According to HSE06, neutral Ga_i in CoGa3Ge2La3 in P31m (27-atom host supercell, chemical potentials taken from the elemental phases) (remark: doubtful: it includes the strain energy of another functional's geometry) has a defect formation energy of 0.83 eV. At the r²SCAN+D3(BJ) level, an isolated sheet of InSbSe in Pm (1 monolayer) shows an E_form of -0.34 eV per atom. According to SOGGA, neutral Vac_Ge (site 2 of 3) in Cu3Ge4La2Pd in P-4m2 (30 atoms/cell) has a density of states within about 0.4 eV of the Fermi energy of 0.465 states/eV per atom. At the HSE06 level, the (001) surface of Pd5S2 in C2/c (10.7 Å film) shows a workfunction of 5.29 eV.